At the optB88-vdW//rev-vdW-DF2 level, the conversion of WF6(g) + 3/2 (CH3)3CNH2(g) to W(s) + 9/8 CH3C(CH2)CH3(g) + 3/2 HCN(g) + 6 HF(g) (remark: this method missed its lab check, putting depositions too far uphill) shows a ΔE_elec of reaction of 7.66 eV, a ΔG at 200 °C with each gas at 1 bar of 2.87 eV, a ΔG at 300 °C with each gas at 1 bar of 1.97 eV and a ΔG at 400 °C with each gas at 1 bar of 1.06 eV.
At the HSE06 ΔSCF on r²SCAN+rVV10 geometries level, a Br atom (in Br3Si; bonded to Si) of reacted SiBr4 (split into Br3Si (on Hf and O) and Br (on Hf)) on hydroxylated m-HfO2(-111) slab with 2.3 singly coordinated and 2.3 bridge-bonded OH groups per nm² of surface (coverage = 0.76/nm2) (remark: not checked against measurements; other products may be lower) shows an EB(Br 3d5/2) − EB(Br 3d5/2, Br bonded to Si in SiBr4 gas) of -2.65 eV.
At the dielectric-dependent range-separated hybrid r²SCAN level, an adatom of Zn on free-standing monolayer 2H-WS2 shows a ground-state charge for electron chemical potential at midgap of 0.00 e, a maximum stable charge state of 1 e and a lowest thermodynamically stable charge state of 0.00 e.
At the DD-r²SCAN level, interstitial C in α-Al2O3 (space group R-3c) (in its lowest form at each charge) (remark: a doubtful state; not checked against measurements) shows an ε(2-/-) − Ev of 6.71 eV, a d(ET − EV)/dp, -1/-2 level of 17 meV/GPa and a d(EC − ET)/dp, -1/-2 level of 33 meV/GPa.
At the DFT-PBEsol level, a lone H ad-atom on Ru(10-10) shows an adatom–Ru bond length (shortest) at the lowest-barrier diffusion transition state of 1.75 angstrom, a zTS − z_top(clean) for the lowest-barrier hop of 0.89 angstrom, a net atomic charge from Bader analysis at the saddle of the easiest hop of -0.19 e and a magnitude of the adatom's Hirshfeld magnetic moment (spin only) at the easiest hop's transition state of 0.00 μ_B.
At the HSE06 on r²SCAN geometries level, a Zn atom (neighbours O at 1.93, 2.06, 2.08 and 2.10 Å; H at 1.68 Å; nearest metal Ga at 2.96 Å; 1.68 Å from the defect) at an O vacancy holding one H (charge -1; as H on metal; the missing O was bonded to 2 Ga and 1 Zn; nearest metals Ga at 1.5 Å, Ga at 1.5 Å, Zn at 2.1 Å, Zn at 3.5 Å and Zn at 3.6 Å) in amorphous In-Ga-Zn oxide (In:Ga:Zn = 1:4:1) (remark: such values missed their lab check; a learned potential made the glass; metals trap two of the electrons, and in HSE06 such forms are almost never as stable as charge +1) shows a QCC C_Q for Zn-67 of -9.0 MHz and an EFG asymmetry parameter η of 0.79.
According to transition-state theory with Eckart tunneling on PBE0-D3(BJ)//ωB97X-D3(BJ), the gas-phase formation of MoO2ClI and TiCl3I from MoO2I2 and TiCl4 via ligand exchange (remark: not checked against measurements) has a log₁₀ of the rate coefficient in cm³ molecule⁻¹ s⁻¹ at 100 °C in the high-pressure limit of -19.4, a log₁₀ of the rate coefficient in cm³ molecule⁻¹ s⁻¹ at 200 °C in the high-pressure limit of -18.6, a log₁₀ of the rate coefficient in cm³ molecule⁻¹ s⁻¹ at 300 °C in the high-pressure limit of -18.0 and a log₁₀ of the rate coefficient in cm³ molecule⁻¹ s⁻¹ at 400 °C in the high-pressure limit of -17.7.
According to ωB97X-D3(BJ), vapor-phase SiF2 insertion into a bond of YCl3 producing Y(SiClF2)Cl2 has a ΔS‡(298 K, 1 bar) relative to separated reactants on the singlet surface of -168.0 J/(mol K) and a ΔE_ZPE (singlet TS minus separated reactants) of 4.8 kJ mol⁻¹.
According to a mean-field microkinetic model on optB88-vdW//rev-vdW-DF2 (worse than guessing on published processes), thermal atomic layer deposition of RhSi from cyclopentadienylbis(ethylene)rhodium(I) and then Si2H6 on the silicon-terminated RhSi(011) surface (MnP structure, b < a < c) (doses: 10 Pa for 2 s then 100 Pa for 10 s, with 5 s purges) (remark: this model missed its lab check; the model has no sink for the precursor's carbon, so any that stays limits growth; no growth of RhSi, with solid C favoured; that may be false, as this functional puts deposition too far uphill) has a net Rh gain per ALD cycle at a substrate temperature of 200 °C of 0.00 atoms/nm² and a net Si gain per ALD cycle at a substrate temperature of 200 °C of 0.00 atoms/nm².
At the LAK with a full core hole on r²SCAN geometries level, an O atom (neighbours Zn at 1.94 Å (which has 4 O), In at 2.05 Å (5 O), In at 2.20 Å (6 O), In at 2.27 Å (6 O)) in non-crystalline In-Zn oxide of metal composition In:Zn = 5:1 (quenched structure 7, no defects, broadening of 1 eV, energy axis shifted so the ZnO peak matches experiment) (remark: such values missed their lab check; a learned potential made the glass) shows an oxygen K-edge XAS onset (0.25 Mb cross-section threshold) of 531.29 eV, a centre of gravity of the oxygen K-edge X-ray absorption spectrum over 528–548 eV of 538.64 eV, a location of the 1st of 3 maxima in the O K-edge absorption cross-section of 533.4 eV, an energy of the 2nd of 3 maxima in the oxygen K-edge X-ray absorption spectrum of 537.4 eV and an O K-edge XANES peak position (peak 3 of 3) of 545.1 eV.
At the DD-r²SCAN level, a substitutional carbon impurity at the oxygen site in cassiterite (tin dioxide) (total spin moment of 1 μB in the +3 charge state and 0 μB in the +2 charge state) (remark: it has rearranged away from the named sites; the same atoms are lower as another defect; such values missed their lab check) shows a relaxation energy in charge state +3, from the equilibrium geometry of charge state +2 of 2.29 eV.
At the HISS level, a trivalent germanium center (three Ge-Ge back bonds) plus added fluorine near the (001) Ge/GeO2 boundary (1.4 angstroms inside the germanium from interface 2) (remark: one site in one model; the site was built around H, so may be tight; a lower structure may be missing; not checked against measurements) shows a passivation reaction energy ΔEr (products minus reactants, F2 molecules as the atom reservoir, EF at mid-gap of Ge) of -3.50 eV and an energy of passivation by HF with elimination of 1/2 H2 (EF midway between the Ge VBM and CBM, negative if exothermic) of -0.46 eV.
According to harmonic transition-state theory on RPBE//rev-vdW-DF2, CH3O* → HCHO* + H* on the Al-terminated Ni2Al3(10-11) surface (remark: the saddle is mainly another motion than the bond's breaking) has a log10 of the forward rate coefficient in s⁻¹ at 200 °C of -2.6, a log10 of the forward rate coefficient in s⁻¹ at 300 °C of 0.1, a log10 of the forward rate coefficient in s⁻¹ at 400 °C of 2.1 and a log10 of the reverse rate constant in s⁻¹ at 300 °C, per site at unit coverages of 1.4.
At the rev-vdW-DF2 level, the band of the Mo-O stretch of O bonded to three La and Mo (mixed with the symmetric La-O stretch of O bonded to three La and Mo; one mode per cell) at the reacting site after the step O-H* + MoO2Cl2 → O-MoO2Cl* + HCl on (0001)-oriented hexagonal La2O3 with a hydroxylated surface (OH coverage: 10.0 nm⁻²) (simulation cell of 1.2 nm²) (remark: one of several forms of this termination; the product may have lower forms) shows a mean bond length ⟨r⟩ of the stretching bonds of 1.838 angstrom.
At the DD-RSH-CAM level, a substitutional lead impurity at the hafnium site in hafnium silicate (space group No. 141) (remark: spin-orbit coupling matters here, and is left out; a charge may not be stable) shows an acceptor ionization energy (-/0) of 4.70 eV, an Ec − ε(-/0) of 4.19 eV, an ε(2-/-) − Ev of 4.73 eV and an Ec − ε(2-/-) of 4.17 eV.
At the r²SCAN + T-matrix and Boltzmann transport level, interstitial iron in β-silicon nitride (defect conc. 1E20/cm3, q = +2, 4 unpaired e⁻, directional avg., excl. free-carrier scattering) (remark: this method missed its lab check on dopants that give free carriers; the defect's scattering is probably a little low; leaves out scattering by the defect's spin or reorientation; this method makes the pure crystal's conductivity far too high; rough, as an atom is too loosely held to be harmonic) shows a lattice thermal conductivity κL at 200 K of 197 W m-1 K-1, a lattice thermal conductivity κL at 400 K of 99.8 W m-1 K-1 and a lattice thermal conductivity κL at 600 K of 65.5 W m-1 K-1.
According to r²SCAN molecular dynamics, the recoil ejection of F from the surface of F/Ge(100) at a coverage of 7.8 nm⁻² (substrate initially bare with p(2×2) buckled dimers) (PKA: outermost F with 1 F–Ge bond to the surface, direction: outward normal, cell: 1.28 nm², temperature: 0 K) (remark: not checked against measurements) has an outward E_kin of F after escape (estimate for 5.425 eV recoil) of 0.10 eV and an outward E_kin of F after escape (estimate for 7.254 eV recoil) of 2.10 eV.
At the LC-ωPBE-D3(BJ)/SMD//B3LYP-D4 level, Si–O bond cleavage in Si(OH)2F-OSiH3 (SiO2 cluster model) by two HF molecules in aqueous solution (3 additional explicit waters, 1 M preassociated etchant, second alternative path, associative mechanism) (remark: this method missed its lab check) shows a maximum Gibbs energy rise from the reactants or any minimum to a later transition state at 25 °C of 55.3 kJ mol⁻¹.
At the r²SCAN-D4//ωB97X-D3(BJ) level, the gas-phase dissociative electron attachment e⁻ + PdCl2(cod) → PdCl(cod) + Cl⁻ (cod: 1,5-cyclooctadiene) (remark: not checked against measurements) shows a thermochemical onset at 0 K of -0.45 eV.
At the rev-vdW-DF2 level, the reaction ZrCp2Cl2* + SiCl3* → ZrCp2Cl* + SiCl4* on Si-terminated ZrSi2(021) (axes c < a < b) (remark: this method missed its lab check; the top lies below the separated reactants or products) shows an activation energy Ea (reference: reactants adsorbed separately) of 1.16 eV.
According to B3LYP-D4/C-PCM, the second transition state for cleavage of the Sn–O bond in the SnO2 cluster model Sn(OH)3-OSn(OH)3 by HF2⁻ in water (no further explicit waters, etchant at 1 mol/L, a path on which the metal first binds the new group; at this point: Sn-F forms) has a Sn–O distance to the leaving group of 1.945 angstrom, an absolute value of the imaginary frequency of 68 1/cm, a tin–fluorine separation along the forming bond of 3.065 angstrom and an angle θ between the incipient bond and the bond to the leaving group (LG) of 87 degrees.
At the r²SCAN ΔSCF on r²SCAN+rVV10 geometries level, an O atom (in C3H9NOZr; bonded to H and Zr, and to Zr of the surface) of the adsorbed product of the step (O)2Zr(NEtMe)2* + H2O → (O)2Zr(NEtMe)(OH)* + HNEtMe (earlier: Zr(NEtMe)4 binds at O-H and loses NEtMe as HNEtMe, then the grafted group loses NEtMe as HNEtMe to another O-H) on hydroxyl-covered monoclinic ZrO2(-111) with a bridging OH density of 4.5 × 10¹⁴ cm⁻² (coverage = 0.75/nm2) (remark: its lab check passed, but had no case like this; the product may have lower forms) shows an O 1s core-level binding energy (CLBE, from the surface's pre-adsorption vacuum level, aligned to one measured peak) of 535.94 eV, an O 1s binding energy shift relative to the substrate peak of 1.28 eV, an initial-state contribution to the O 1s core-level shift relative to the substrate peak of 0.14 eV and a ΔBE_final(O 1s) vs. substrate peak of 1.14 eV.
At the RPBE//r²SCAN+rVV10 level, the reaction Bi (adatom) + P (top layer) → Bi (top layer) + P (adatom) (incorporation of an adatom) on clean GaP(110) (1.25 nm² cell) (remark: not checked against measurements) shows a reaction energy for incorporation (negative = exothermic) of 0.79 eV.
According to DFT-PBEsol, the band of the N-H stretch of weakly hydrogen-bonded NH bonded to Al and Hf (one mode per cell) at the reacting site after the step N-H* + Hf(NMe2)4 → N-Hf(NMe2)3* + HNMe2 on AlN(10-10) with NH2 and H coadsorbed one per site on all first-layer Al and N atoms respectively (simulation cell of 0.9 nm²) (remark: not checked against measurements; the product may have lower forms; rough, from few k-points) has an absolute IR intensity A per cell (E ∥ surface, both directions summed) of 6.6 km/mol.
According to G0W0@ωB97X-D3(BJ)//ωB97X-D3(BJ), gaseous TaO(NH2) (name: amidooxotantalum) (remark: not checked against measurements; spin-contaminated) has a binding energy of the occupied level numbered 1 from the HOMO, degenerate sets counted once of 7.3 eV, a binding energy of the occupied level numbered 2 from the HOMO, degenerate sets counted once of 11.1 eV, a binding energy of the occupied level numbered 3 from the HOMO, degenerate sets counted once of 12.2 eV, a binding energy of the occupied level numbered 4 from the HOMO, degenerate sets counted once of 12.4 eV, a binding energy of the occupied level numbered 5 from the HOMO, degenerate sets counted once of 14.7 eV and a binding energy of the occupied level numbered 6 from the HOMO, degenerate sets counted once of 17.5 eV.
At the ωB97M-V/SMD//B3LYP-D4 level, the aqueous cleavage of the Si-O bond of Si(OSiH3)2(O⁻)-OSiH3 (a cluster model of SiO2 in an alkali) by water (+3 explicit H2O, pure H2O, associative) (remark: this method missed its lab check) shows a Gibbs free energy of the reactant complex relative to the separated reactants at 25 °C of -19.2 kJ mol⁻¹, a G(TS1) − G(separated reactants) for Si–O bond formation with H transfer at 25 °C of 49.4 kJ mol⁻¹, a G_rel of the intermediate (adduct, 25 °C, separated reactants as reference) of 4.7 kJ mol⁻¹, a G(TS2) − G(separated reactants) for the Si–O bond-breaking step at 25 °C of 33.4 kJ mol⁻¹ and a Gibbs free energy of the product complex relative to the separated reactants at 25 °C of -6.7 kJ mol⁻¹.
At the DFT-PBEsol level, polar orthorhombic (Pca21) ZrO2 with S on 1.56% of the anion sites (stress-free, Zr32O63S cell, uniform polarization reversal through the tetragonal structure) (remark: not checked against measurements) shows an energy of the polarization-reversed state with respect to the starting state, for a fixed dopant arrangement of 0.1 meV per formula unit and a half the switched polarization along c of 56.9 μC/cm2.
According to harmonic transition-state theory on r²SCAN+rVV10//rev-vdW-DF2, the reaction SiH4* → SiH3* + H* on Si-terminated tetragonal WSi2(112) precovered with 6.4 Br per nm² (1.24 nm² cell) (remark: the same calculation in rev-vdW-DF2 missed its lab check on clean surfaces' barriers; the layer has a lower arrangement that the search missed; the surface itself rearranges) has a log10 of the reactive sticking coefficient at 300 °C, neglecting site blocking by the layer of -8.8.
According to r²SCAN+rVV10, one fluorine atom on free-standing single-layer hexagonal BN containing a single nitrogen vacancy (the defect, once relaxed, is different on its two sides, one of which is termed upper) (remark: only between two bound sites, not for getting free; leaving the opening costs more) has a zero-point correction to the barrier to pass through the sheet from where it lands (from above) of -0.01 eV.
According to optB86b-vdW on r²SCAN geometries, K migration by the vacancy mechanism in NbC (space group Fm-3m) (on Nb's site, paired with a vacancy of Nb) (remark: not checked against measurements; may not be converged with the cell's size; the host rearranges differently round the pair and the lone vacancy) has a solute–vacancy binding energy (positive = attractive) of 0.51 eV.
According to rev-vdW-DF2, an ordered monolayer of the alcohol C10H5F17O (R-OH → RO* + ½ H2, R = 1H,1H,2H,2H-perfluorodecyl) on unmodified aluminum (111) (coverage 2.9 molecules nm⁻², 1 per surface cell) has a tail gauche bond count of 0 per cell, an average number of molecule–surface bonds of 2 per molecule and an average O–Al bond length (molecule–surface) of 1.97 angstrom.
At the r²SCAN ΔSCF on r²SCAN+rVV10 geometries level, a surface Cu atom (bonded to 11 Cu, and to Zn of the adsorbate; 1.1 Å below the adsorbate-free surface's top heavy atom) beside the adsorbed product of the step ZnEt2 → ZnEt* + Et* on Cu(110) (clean surface) (coverage = 0.93/nm2) (remark: its lab check passed, but had no case like this; the product may have lower forms) shows a binding energy of the Cu 2p3/2 photoemission line (zero at the Fermi level, calibrated using one measured line) of 932.86 eV, a Cu 2p3/2 binding energy shift relative to the substrate peak of 0.06 eV, an initial-state contribution to the Cu 2p3/2 core-level shift relative to the substrate peak of 0.16 eV and a ΔBE_final(Cu 2p3/2) vs. substrate peak of -0.10 eV.